DFT results

Li$_2$(NH$_3$)$_8$Te$_2$ (space group P$\bar{1}$) | DFT-r2SCAN | E$_g$ (r2SCAN, no SOC): 1.81 eV